Calculated properties

At the r²SCAN+rVV10 level, the reaction Si-O + H2 → Si-H + H-O of one molecule with one Si-O bond in amorphous SiO2 (at one 1.63 Å bond picked as typical, with the attacked Si bonded to 4 O, and the leaving O to 2 Si at an angle of 128° to the bond, at the transition state) (remark: a learned potential made the glass) shows an atoms-in-molecules (AIM) charge on the Si undergoing attack of 3.20 e, a q_Bader(leaving O) of -1.53 e, a net Bader charge on the reacting molecule's attacking H of -0.59 e and a QTAIM charge of the transferred H atom of 0.54 e. At the r²SCAN + T-matrix and Boltzmann transport level, interstitial B in zinc-blende GaAs (F-43m) (charge +1, no free-carrier scattering) (remark: this method missed its lab check on dopants that give free carriers; the defect's scattering is probably a little low) shows a defect density threshold for 10% suppression of κ_ph at room temperature of 6.5e+18 cm^-3 and a defect density threshold for 50% suppression of κ_ph at room temperature of 1.1e+20 cm^-3. According to PBE0-D3(BJ)//ωB97X-D3(BJ), gaseous ZrCl3(SMe) (name: trichloro(methanethiolato)zirconium) (remark: not checked against measurements) has an ionization energy without geometry relaxation of 9.68 eV, an adiabatic IE of 9.10 eV, an EA_v of 0.99 eV, an EA_ad of 1.49 eV and a vertical detachment energy of the anion of 1.94 eV. According to r²SCAN+rVV10, the reaction O-Zr(C5H5)(NMe2)2* + O3 → O-Zr(NMe2)2(C5H5O3)* (oxidant's insertion; following O-H* + ZrCp(NMe2)3 → O-Zr(C5H5)(NMe2)2* + HNMe2; the grafted Zr is bonded to two O of the surface) on hydroxylated monoclinic ZrO2(-111) with 4.5 bridging OH/nm² (surface supercell of 1.33 nm²) has a TS bond distance C-O, shorter of the two bonds formed in the reaction of 1.86 Å, a distance between C and O at the transition state, the longer of two bonds the reaction forms of 2.23 Å and a minimum possible magnitude of the imaginary frequency at the saddle point of 325 cm⁻¹. According to r²SCAN-D4//ωB97X-D3(BJ), the gas-phase dissociative electron attachment e⁻ + GeMe2I → GeMeI + CH3⁻ (remark: not checked against measurements) has a thermochemical threshold at 0 K of 1.86 eV. At the PBEsol + Boltzmann transport with a constant mean free path level, C15 LaNi2 (Fd-3m) (r2SCAN structure) (remark: the same calculation in r2SCAN missed its lab check) shows a n_H(295 K) from the magnitude of the mean Hall coefficient of 2.11 ×10²² cm⁻³ and a μ_H(295 K) per nm of mean free path of 1.86 cm² V⁻¹ s⁻¹. At the r²SCAN+rVV10//rev-vdW-DF2 level, adsorbed SiCl3N(CH3)2 on Ni/Si-terminated NiSi(111) (remark: the same calculation in rev-vdW-DF2 missed its lab check) shows an E_ads (negative if bound) of -0.87 eV and a formation energy relative to CH4(g), NH3(g), SiH4(g), HCl(g) and H2(g) of -1.87 eV. At the HISS level, nitrogen substituting for oxygen in amorphous indium zinc oxide with In:Zn = 1:3 (E_F at the CBM, chemical potentials referenced to ½N2 and ½O2) (remark: a learned potential made the glass; not checked against measurements, and a related check on crystals missed; a single hole may be bound too weakly) shows a standard deviation of the formation energy over sites, charge state 0 of 0.22 eV.